Simulation summary

DFT-HSE06 predicts that tetragonal Nb4CrN5 (100) (space group I4/m, #87) (3.4 Å slab) has a theoretical band gap of 0.00 eV.
DFT-HSE06 gives the (010) surface of CeY3S6 (space group P21/m) (5.9 Å film) a theoretical band gap of 2.33 eV.